Computed values

HISS run on interstitial H near the interface of pseudomorphic In0.5Ga0.5As on InP(001), 1.1 Å into the InP from interface 1, bonded to 1 P at charge +1, bonded to 2 In at charge -1 (remark: one site in one model; one charge is only metastable; its depth differs with its charge; the same calculation in HSE06 missed its lab check) finished: +1/0 CTL relative to the In0.5Ga0.5As VBM = 1.33 eV, +1/-1 CTL relative to the In0.5Ga0.5As VBM = 1.01 eV
r2SCAN run on vacant indium site near the boundary between the Al2O3 overlayer and arsenic-terminated In0.5Ga0.5As(001), 2.3 Å into the In0.5Ga0.5As from interface 2, the lower As-terminated (001) face of In0.5Ga0.5As against Al2O3, at a site bonded to 4 As (remark: one site in one model; one charge is only metastable; the defect moves or rebonds away from this site; the same calculation in HSE06 missed its lab check) finished: +1/0 CTL relative to the In0.5Ga0.5As VBM = 0.60 eV, 0/-1 CTL relative to the In0.5Ga0.5As VBM = 0.67 eV